Calculated properties

1. InS in Pnnm, +3% uniaxial strain along [100]: PBEsol (remark: doubtful: it relaxed to a cell whose proportions differ from the given one's by over 8%) electron effective mass 0.25 m_e [measured: unstrained InS (orthorhombic, Pnnm): electron mass 0.4 m_e]
2. ZrAl$_{2}$SrO$_{6}$ in R32: r2SCAN electron effective mass 1.42 m_e